First-principles data

cubic dirhodium phosphide (100)/cubic lanthanum nitride (100) by r2SCAN+rVV10 (remark: this method failed a lab check: work of separation) → work of separation per unit area 3.39 J/m^2
cubic ScPt(110)/hexagonal trititanium aluminide (10-10) by r2SCAN+rVV10 → work of separation per unit area 3.52 J/m^2, minimum atom–atom distance between film and substrate 2.47 angstrom, contact potential difference 0.13 eV
tetragonal FeNi(101)/trigonal Mg4Ta2O9(0001) by r2SCAN+rVV10 (remark: this method failed a lab check: work of separation) → work of separation per unit area 1.12 J/m^2
Pm-3m ScAl3(111) on Fm-3m K2SiF6(111) by r2SCAN+rVV10 (remark: this method failed a lab check: work of separation) → work of separation per unit area 0.25 J/m^2
hexagonal hafnium(0001)/tetragonal protactinium(110) by r2SCAN+rVV10 → work of separation per unit area 3.76 J/m^2, minimum atom–atom distance between film and substrate 3.20 angstrom, contact potential difference 0.95 eV
orthorhombic titanium monosilicide (001)/tetragonal cadmium germanium arsenide (110) by r2SCAN+rVV10 (remark: this method failed a lab check: work of separation) → work of separation per unit area 1.53 J/m^2
Fm-3m Co2FeSi(100) on Ibam SiS2(010) by r2SCAN+rVV10 (remark: this method failed a lab check: work of separation) → work of separation per unit area 2.13 J/m^2
cubic lanthanum monotelluride (100)/tungsten(100) [Pm-3n] by r2SCAN+rVV10 → work of separation per unit area 2.10 J/m^2, minimum atom–atom distance between film and substrate 2.84 angstrom, contact potential difference -2.21 eV